Task: estimate the DFT-PBE result for Sn(TeO3)2 (#147).
Answer: calculated smallest direct gap 3.02 eV